{"compound": "individual Re atom on the (211) surface of W", "method": "RPBE", "remark": "the same calculation in r2SCAN+rVV10 missed its lab check on barriers", "lowest hopping diffusion barrier [eV]": 0.882}
{"compound": "individual Au atom on the (111) surface of Cu", "method": "DFT (PBEsol)", "remark": "the same calculation in r2SCAN+rVV10 missed its lab check on barriers", "lowest hopping diffusion barrier [eV]": 0.063}
{"compound": "Mo self-adatom on Mo(110) with 25 at.% Au in the outermost layer", "method": "RPBE", "remark": "not checked against measurements; a lower route may have been missed; the adatom is metastable, as it's lower once it enters or rearranges the surface; the added element's arrangement is assumed", "lowest hopping diffusion barrier [eV]": 1.212, "adatom–substrate atom exchange barrier [eV]": 1.232}
{"compound": "isolated Ir adatom on two pseudomorphic Ru layers grown on Ir(111)", "method": "RPBE", "remark": "not checked against measurements; the added element's arrangement is assumed", "lowest hopping diffusion barrier [eV]": 0.577}
{"compound": "individual Ir atom on the (111) surface of Rh", "method": "RPBE", "remark": "the same calculation in r2SCAN+rVV10 missed its lab check on barriers; functionals disagree on its spin", "lowest hopping diffusion barrier [eV]": 0.204}
{"compound": "single copper adatom on Ru(0001) whose surface layer is a quarter Bi", "method": "r2SCAN+rVV10", "remark": "not checked against measurements; the slab's magnetism may be an artefact; the clean slab's structure differs between functionals; the added element's arrangement is assumed", "lowest hopping diffusion barrier [eV]": 0.655, "adatom–substrate atom exchange barrier [eV]": 0.703}
{"compound": "individual Ni atom on the (110) surface of Ta", "method": "RPBE", "remark": "the same calculation in r2SCAN+rVV10 missed its lab check on barriers", "lowest hopping diffusion barrier [eV]": 0.465}
{"compound": "lone Al adatom on pristine Si(100) (asymmetric dimers, p(2×2) periodicity)", "method": "HSE06//r2SCAN+rVV10", "remark": "the same calculation in r2SCAN+rVV10 missed its lab check on barriers; may depend on the cell and k-mesh", "lowest hopping diffusion barrier [eV]": 0.188, "Ea for hopping along the second-fastest diffusion direction [eV]": 0.648}
{"compound": "individual Cu atom on the (111) surface of Pt", "method": "r2SCAN+rVV10", "remark": "this method missed its lab check on barriers; the program warned about an electronic state", "lowest hopping diffusion barrier [eV]": 0.197}
{"compound": "single molybdenum adatom on Co(0001) whose surface layer is a quarter Al", "method": "RPBE", "remark": "not checked against measurements; a lower route may have been missed; the program warned about an electronic state; the added element's arrangement is assumed", "lowest hopping diffusion barrier [eV]": 1.084}
{"compound": "a single Cu adatom on TiN(111), with a full layer of O in the places of the next N", "method": "r2SCAN+rVV10", "remark": "this method missed its lab check on barriers; an idealized termination", "lowest hopping diffusion barrier [eV]": 0.148}
{"compound": "Si_1 on clean AlN(10-10)", "method": "rev-vdW-DF2", "remark": "the same calculation in r2SCAN+rVV10 missed its lab check on barriers", "lowest hopping diffusion barrier [eV]": 0.077, "Ea for hopping along the second-fastest diffusion direction [eV]": 1.941}
{"compound": "adsorbed Cu monomer on compressively strained Ti(0001) (1.5%, biaxial)", "method": "DFT (PBEsol)", "remark": "not checked against measurements; the program warned about an electronic state", "lowest hopping diffusion barrier [eV]": 0.029}